We ran r2SCAN+rVV10 on O-precovered W(110) (θ_O = 0.5 ML, 2×1, threefold hollows) after F adsorption to a coverage of 21.2 nm⁻² (1.13 nm² surface cell) (remark: a rebuilt layer, which a real surface needn't reach; from a provisional projection) and found that its mean ICOHP in the unmodified structure for the back bonds to O that remain intact when surface W binds 5 added F and is lifted is -4.25 eV and its average ICOHP of the intact W–O back bonds after modification for a lifted surface W atom bonded to 5 added F is -6.82 eV.
When hydroxyl-terminated bixbyite Y2O3(111) (3.1 bridging OH nm⁻²) with an additional 4.1 HCl nm⁻² adsorbed (1.94 nm² surface cell) is calculated with r2SCAN+rVV10 (remark: a rebuilt layer, which a real surface needn't reach; from a provisional projection), the mean ICOHP of the intact Y–O back bonds before modification, for surface Y bonded to 1 Cl of the added atoms is -3.55 eV and the post-modification mean ICOHP of surviving back bonds to O at surface Y bonded to 1 added Cl is -3.22 eV.
When hydroxylated rutile SnO2(110), with 4.7 terminal OH and 4.7 bridging OH per nm², after replacing 0.8 OH per nm² by Br (1.29 nm² cell) is calculated with r2SCAN+rVV10 (remark: from a provisional projection; sensitive to the slab's thickness), the mean ICOHP of the intact Sn–O back bonds before modification, for surface Sn bonded to 1 Br of the added atoms is -4.54 eV and the post-modification mean ICOHP of surviving back bonds to O at surface Sn bonded to 1 added Br is -4.53 eV.
When the initially bare monoclinic WO3 (001) surface at a HF coverage of 1.8 nm⁻² (1.08 nm² surface cell) is calculated with r2SCAN+rVV10 (remark: from a provisional projection), the mean ICOHP of the intact W–O back bonds before modification, for surface W bonded to 1 F of the added atoms is -6.62 eV and the post-modification mean ICOHP of surviving back bonds to O at surface W bonded to 1 added F is -6.89 eV.
When a restructured bare (001) surface of monoclinic ZrO2 following exchange of 0.9 oxygen atoms per nm² for 2 Br apiece (1.07 nm² surface cell) is calculated with r2SCAN+rVV10 (remark: from a provisional projection), the mean ICOHP of the intact Zr–O back bonds before modification, for surface Zr bonded to 1 Br of the added atoms is -4.67 eV and the post-modification mean ICOHP of surviving back bonds to O at surface Zr bonded to 1 added Br is -4.85 eV.